When TbOF (space group P4/nmm) (at the lattice parameters of ErOF) is calculated with HSE06, the net magnetic moment μ is 2.00 μ_B/atom. We ran rMS-RPBEl on ScWV$_{4}$ (space group F$\bar{4}$3m) and found that its formation energy per atom is 0.16 eV per atom. When Nb$_{2}$W$_{3}$C$_{2}$N$_{3}$ (space group P3m1) is calculated with r2SCAN, the formation energy per atom is -0.60 eV per atom. We ran HSE06 on BeCdSn$_{2}$Sb$_{3}$As (space group Cm) and found that its formation energy per atom is -0.09 eV per atom.